compound, symmetry, functional, result
TiFrBr3, C2/m, r2SCAN+U+rVV10, electron effective mass m_n* (density of states) 15 m₀; effective density of states at the conduction band edge at 300 K 1.4e+21 cm⁻³; energy difference from the first conduction band to the next with the same spin 0.01 eV; hole effective mass m_p* 16 m₀; valence-band density-of-states effective mass 11 m₀; effective density of states in the valence band at 300 K 8.9e+20 cm⁻³
In5Cu2Sr, Immm, r2SCAN, Cu quadrupolar coupling magnitude 5.84 MHz; highest zero-field quadrupole resonance frequency of the Cu nuclei 2.94 MHz
Mo16GdO44, P1, r2SCAN+U, C45 2.1 GPa; C46 -1.8 GPa; C56 0.6 GPa
Ga2MgSe4, P-42m, r2SCAN+rVV10, ab-plane effective electron mass 0.19 m₀; conduction-band effective mass along c 0.21 m₀